Within ωB97X-D3(BJ), gaseous HfF3⁻ (singlet, anion of: hafnium trifluoride) is found to have a zero-point energy of 0.124 eV.

Within harmonic transition-state theory on rev-vdW-DF2, MoCl₄* + Si* → MoCl₃* + SiCl* over Mo(110) at an Si precoverage of 10.7 per nm² (cell cross-section 1.12 nm^2) (remark: this method missed its lab check on clean surfaces' barriers; an adsorbed state may be short-lived; the saddle has no imaginary mode on a rigid slab; the surface itself rearranges; a lower minimum lies just before the saddle; may be too fast, as any rise to the separated fragments isn't counted) is found to have a log10 of the forward rate constant in s⁻¹ at 200 °C, per site at unit coverages of 9.5, a log10 of the forward rate constant in s⁻¹ at 300 °C, per site at unit coverages of 9.8 and a log10 of the forward rate constant in s⁻¹ at 400 °C, per site at unit coverages of 10.0.

Within optB88-vdW//r²SCAN+rVV10, RuO4 adsorbed on a full inhibitor layer of pivalic acid (bound by tBuCOOH + OH* → C5H9O2* + H2O; 2.8 per nm²), less one molecule per cell, on a-SiO₂ slab with 4.1 surface OH per nm² (simulation cell cross-section 1.45 nm²) (remark: not checked against measurements; one patch of a glass that a learned potential made; the slab has a lower form) is found to have an adsorption energy for molecular (undissociated) adsorption, negative if favorable of -0.66 eV.

The etch step (*N)2(*NH)SiF + H2O(g) → (*N)2SiF(OH)···*NH2 (H2O adding across the Si-N back bond (to *NH)) on β-Si₃N₄(0001) at surface densities of 6.0 F nm⁻² and 6.0 NH nm⁻² (supercell cross-section 1.50 nm²) was studied in transition-state theory on rev-vdW-DF2//r²SCAN+rVV10 (remark: r2SCAN+rVV10 missed its lab check on barriers), where its log10 of the rate of passage through the TS in s⁻¹ per free site from the gas-phase reactant at 1 Torr and 25 °C equals -17.9, its log10 of the rate of passage through the TS in s⁻¹ per free site from the gas-phase reactant at 1 Torr and 250 °C equals -9.5, its log10 of the rate of passage through the TS in s⁻¹ per free site from the gas-phase reactant at 1 Torr and 600 °C equals -4.9, its log10 of the rate constant in s⁻¹ for reaction from the adsorbed state at 25 °C equals -14.2, its log10 of the rate constant in s⁻¹ for reaction from the adsorbed state at 250 °C equals -3.5 and its log10 of the rate constant in s⁻¹ for reaction from the adsorbed state at 600 °C equals 2.2.